DFT results

DFT-r2SCAN run on rhombohedral sodium aluminum sulfate in R3̄, #148 finished: net magnetic moment μ = 0.00 μB per atom